Formula	Space group	System	Functional	Remark	Result
pyrite-type platinum dibismuthide	-	r2SCAN-relaxed structure	r²SCAN + spin-orbit coupling	without dispersion, so weakly bound layers or chains may lie too far apart	G/A (ballistic) across (001) 0.131 ×10¹⁵ S/m²; G/A (ballistic) across (110) 0.127 ×10¹⁵ S/m²; G/A (ballistic) across (111) 0.127 ×10¹⁵ S/m²
4H-silicon carbide	P63mc, hexagonal	interstitial Zr atom (Zr_i), at the lowest point of the migration energy curve	PBEsol	not checked against measurements	defect relaxation volume for q = 0 21.9 Å³
bond-breaking step that turns adsorbed AlH(CH3)2Cl into adsorbed AlH(CH3)2 plus chlorine adatom on Al/Rh-terminated RhAl(110)	-	-	harmonic transition-state theory on optB88-vdW//rev-vdW-DF2	the same calculation in rev-vdW-DF2 missed its lab check on barriers; a bond is so stretched that an adsorbate may be little more than its pieces; the barrier may be far too high, as the path may not begin at the reactant's lowest pose; only an estimate, as no saddle converged	log10 of the forward rate constant in s⁻¹ at 200 °C 9.3; log10 of the forward rate constant in s⁻¹ at 300 °C 9.8; log10 of the forward rate constant in s⁻¹ at 400 °C 10.2; log10 of the reverse reaction rate per site in s⁻¹ at unit coverages and 300 °C 8.8
amorphous HfO2 with 6.7 OH per nm²	-	HfCl4 adsorbed on a full inhibitor layer of hexanethiol (bound by HexSH + OH* → C6H13S* + H2O; 4.2 per nm²), less one molecule per cell,, 1.19 nm² cell, gas at 10 Pa	transition-state theory on ωB97M-V//r²SCAN+rVV10	not checked against measurements; one patch of a glass that a learned potential made; with estimated vibrations	base-10 logarithm of the equilibrium fractional coverage of the intact adsorbate at 250 °C, without reactions 0.0
isolated neutral S–Br atom pair	-	energetically lowest electronic state obtained	scalar-relativistic r²SCAN	-	energy of the HOMO with the atoms 1.1 Å apart -3.17 eV; energy of the HOMO with the atoms 1.2 Å apart -3.38 eV; energy of the HOMO with the atoms 1.3 Å apart -3.64 eV; energy of the HOMO with the atoms 1.4 Å apart -3.94 eV; energy of the HOMO with the atoms 1.5 Å apart -4.24 eV; energy of the HOMO with the atoms 1.6 Å apart -4.55 eV
OH-terminated amorphous SiO2 (4.1 OH nm⁻²)	-	reaction O-H* + HfCl4 → O-HfCl3* + HCl at a full inhibitor layer of methanesulfonic acid (bound by MeSO3H + OH* → CH3SO3* + H2O; 3.4 per nm²), less one molecule per cell,, in-plane cell area 1.45 nm²	optB88-vdW//r²SCAN+rVV10	not checked against measurements; one patch of a glass that a learned potential made; the slab has a lower form	transition-state energy relative to the separated reactants -0.40 eV; barrier height measured from the adsorbed state 0.76 eV; TS energy on the inhibited surface relative to that on the uninhibited surface, each at its best site 0.29 eV; ΔE, separated reactants → adsorbed products -0.59 eV; reaction energy between isolated reactants and isolated products -0.52 eV
half-Heusler MgPdSb	F-43m	(111) top surface, current along [10-1], single crystal with fully diffuse surfaces	r²SCAN + a Boltzmann size-effect model	not checked against measurements; its bulk resistivity comes from a calculation that missed its lab check	ρ_film (5 nm, 295 K) 23.2 μΩ cm; ρ_film (10 nm, 295 K) 16.5 μΩ cm; ρ_film (20 nm, 295 K) 13.2 μΩ cm
reaction 3 MoO2F2(g) + 2 CH3CH2I(g) → Mo(s) + 2 MoOF3(g) + 4 CO(g) + 5 H2(g) + 2 I(g)	-	-	optB88-vdW//rev-vdW-DF2	this method missed its lab check, putting depositions too far uphill	electronic contribution to the reaction energy 12.01 eV; reaction free energy at 200 °C with each gas at 1 bar 5.78 eV; reaction free energy at 300 °C with each gas at 1 bar 4.71 eV; reaction free energy at 400 °C with each gas at 1 bar 3.63 eV
clean Cu(111) surface	-	F atom (bonded to Mo, and to Cu of the surface; one of 3 alike) of intact adsorbed MoF6, θ = 1.14 nm⁻²	r²SCAN on r²SCAN+rVV10 geometries	-	initial-state Bader charge of F (no core hole) -0.69 e; Bader charge of F with the core hole (hole charge included) -0.03 e; screening electrons gained by the adsorbate with the core hole (Bader count, which overstates charge transfer) 0.69; spread of the F 1s initial-state shifts across like atoms (highest minus lowest) 0.17 eV
gas-phase reaction GaCl2(dmp) → GaCl2 + dmp	-	dmp: 3-dimethylaminopropyl	a collision-limit estimate on CCSD(T)//PBE0-D3(BJ)	not checked against measurements	log10(k∞,max/s⁻¹) at 200 °C -25.4; log10(k∞,max/s⁻¹) at 300 °C -17.3; log10(k∞,max/s⁻¹) at 400 °C -11.6
gaseous RhCl(PF3)	-	-	ωB97X-D3(BJ)	-	μ 4.16 D
the reaction CHCHCHCHC* → CHCCHCHC* + H* on Ni(111)	-	-	RPBE//rev-vdW-DF2	-	activation energy from the adsorbed reactant 0.72 eV
low-density non-crystalline InGaZnO4 (mass density 5.24 g/cm³)	-	24 In atoms, undefected host, quenched structure no. 4	r²SCAN	not checked against measurements; a learned potential made the glass	width (standard deviation) of the distribution of initial-state 1s shifts over indium atoms 0.35 eV; lowest initial-state In 1s BE shift relative to the site average -0.57 eV; largest positive deviation of the initial-state In 1s core-electron binding energy (CEBE) from its mean over the atoms 0.86 eV
amorphous Ga-Zn oxide (Ga:Zn = 1:1)	-	O atom (neighbours Ga at 1.91 Å (which has 4 O), Ga at 1.93 Å (4 O), Zn at 2.07 Å (4 O), Zn at 2.24 Å (4 O); 2.84 Å from the defect) at an O vacancy (charge +1; the missing O was bonded to 1 Ga and 3 Zn; nearest metals Zn at 1.6 Å, Zn at 1.7 Å, Zn at 2.4 Å, Ga at 3.1 Å and Ga at 3.3 Å)	r²SCAN	a learned potential made the glass; this form is never the stable one in HSE06	integrated s spin density within the atom's PAW sphere 0.004 electrons; on-site p spin magnetisation within the PAW radius 0.029 electrons
gas-phase negative ion formation via e⁻ + SnF2I → SnFI + F⁻	-	-	ωB97M-V//ωB97X-D3(BJ)	not checked against measurements	thermodynamic energy threshold E_thr at 0 K -0.36 eV
isolated neutral Ti–Sb atom pair	-	energies in the center-of-mass system, collision at zero impact parameter, lowest state found	scalar-relativistic LDA	not checked against measurements	closest-approach distance at 1 eV 1.864 angstrom; closest-approach distance at 3 eV 1.792 angstrom; closest-approach distance at 10 eV 1.627 angstrom; closest-approach distance at 30 eV 1.399 angstrom; closest-approach distance at 100 eV 1.120 angstrom; closest-approach distance at 300 eV 0.850 angstrom
reaction Ru(cymene)(chd)* + O* → Ru(chd)* + cyclo[C(CH(CH3)2)CHCHC(CH3)(O)CHCH]* on Ru(10-15)	-	chd: 1,3-cyclohexadiene, cymene: p-cymene	rev-vdW-DF2	this method puts whole depositions too far uphill	reaction energy at infinite separation of the adsorbed species 0.77 eV
first intermediate of Si–N bond scission in Si(CH3)(NH2)2-NHSiH3 (SiCN cluster model) by aqueous HF2⁻	-	3 further explicit waters, etchant at 1 mol/L, associative path; at this point: adduct	B3LYP-D4/C-PCM	-	Si–N distance to the leaving group 1.744 angstrom; interatomic distance between Si and F in the new bond 1.747 angstrom; entering group–reaction centre–leaving group bond angle 90 deg
gas-phase dissociative ionization e⁻ + GaMe(NCO) → GaMe + NCO⁺ + 2 e⁻	-	-	B2GP-PLYP-D3(BJ)//ωB97X-D3(BJ)	not checked against measurements	thermodynamic energy threshold E_thr at 0 K 14.75 eV
substitutional Cu on Ni sites at the NiAl(110)/O-terminated α-quartz SiO2(0001) coincidence interface	-	solute coverage 1 atom per 1.74 nm², 15:8 coincidence cell, 30° rotation, SiO2 strained 2.9% and 0.8%	r²SCAN	this method missed its lab check; an idealized interface, with no sites tried inside the SiO2; the partner has distorted; the conductor would break within itself first; the fracture surfaces are metastable; the bare oxygen-rich face may have a lower form	Δ(2γ_int) per solute atom in the Rice-Wang model, solute on the NiAl fracture surface (negative = embrittling) 0.00 eV; ΔW_sep (solute on the NiAl fracture surface) 0.00 J/m²
near-interface V_Si in a SiO2/Si0.75Ge0.25(001) stack (Si0.75Ge0.25 strained to Si)	-	in the Si0.75Ge0.25, 4.8 Å away from interface 2, site bonded to 1 germanium and 3 silicon atoms	HISS	one site in one model; a nearby site is lower; a lower state of another sort isn't counted; includes a wider rearrangement of the stack; the same calculation in HSE06 missed its lab check	effective electron correlation energy, U_eff, of the defect in charge state -1 0.60 eV
isolated neutral Ga–Kr atom pair	-	lowest electronic state found, relative to the separated-atom limit	scalar-relativistic PBE0	not checked against measurements	potential energy of interaction with the atoms 0.6 Å apart 1015.0 eV; potential energy of interaction with the atoms 0.7 Å apart 570.3 eV; potential energy of interaction with the atoms 0.8 Å apart 329.3 eV; potential energy of interaction with the atoms 0.9 Å apart 201.5 eV; potential energy of interaction with the atoms 1 Å apart 129.4 eV; potential energy of interaction with the atoms 1.1 Å apart 85.90 eV
gas-phase reaction HfCl4 + Si(OSiH3)3 → HfCl3 + SiCl(OSiH3)3	-	second reactant: a molecular model of an E′ centre, which is a threefold Si with an unpaired electron; surface modeled: silica	ωB97M-V//ωB97X-D3(BJ)	not checked against measurements; the saddle lies below the separated products; another of the model's groups binds in the highest saddle, which may lie too low; strong spin-orbit coupling is left out	enthalpic barrier at 298 K from infinitely separated reactants along the doublet reaction path -26.5 kJ/mol
H adatom on clean Ag(111)	-	θ = 0.87 nm⁻²	vdW-DF2	the same calculation in r2SCAN+rVV10 missed its lab check	adsorption energy E_ads (negative = exothermic) -2.00 eV; adsorption energy with respect to 1/2 H2(g) 0.45 eV